Computed values

According to DFT (r2SCAN), GaAgBa2 (P2_1/m) has a mean Bader basin volume V_Bader of Ba of 34.1 Å^3, a mean Bader basin volume V_Bader of Ag of 36.3 Å^3 and a mean Bader basin volume V_Bader of Ga of 38.0 Å^3. According to DFT (r2SCAN), yttrium molybdate (C2/c) has a mean Bader basin volume V_Bader of Y of 12.2 Å^3, a mean Bader basin volume V_Bader of Mo of 9.6 Å^3 and a mean Bader basin volume V_Bader of O of 14.3 Å^3. At the DFT (r2SCAN) level, Ga2InZn (P4/mmm) shows a mean Bader basin volume V_Bader of Zn of 15.6 Å^3, a mean Bader basin volume V_Bader of In of 22.5 Å^3 and a mean Bader basin volume V_Bader of Ga of 19.3 Å^3. At the r2SCAN+rVV10 level, AcMgRbBr6 (P-31c) shows a mean Bader basin volume V_Bader of Rb of 29.5 Å^3, a mean Bader basin volume V_Bader of Mg of 6.0 Å^3, a mean Bader basin volume V_Bader of Ac of 25.9 Å^3 and a mean Bader basin volume V_Bader of Br of 44.3 Å^3. At the r2SCAN+U level, Cr8O21 (P-1) shows a mean Bader basin volume V_Bader of Cr of 7.3 Å^3 and a mean Bader basin volume V_Bader of O of 16.3 Å^3. According to DFT (r2SCAN), LaPdAsO (P4/nmm) has a mean Bader basin volume V_Bader of La of 19.8 Å^3, a mean Bader basin volume V_Bader of Pd of 18.7 Å^3, a mean Bader basin volume V_Bader of As of 22.6 Å^3 and a mean Bader basin volume V_Bader of O of 13.7 Å^3. According to DFT (r2SCAN), Au2CuSr2 (C2/m) has a mean Bader basin volume V_Bader of Sr of 20.4 Å^3, a mean Bader basin volume V_Bader of Cu of 20.9 Å^3 and a mean Bader basin volume V_Bader of Au of 34.5 Å^3. According to r2SCAN+rVV10, La4SiPTe2 (P2/m) has a mean Bader basin volume V_Bader of La of 23.9 Å^3, a mean Bader basin volume V_Bader of Si of 36.6 Å^3, a mean Bader basin volume V_Bader of P of 34.2 Å^3 and a mean Bader basin volume V_Bader of Te of 42.6 Å^3.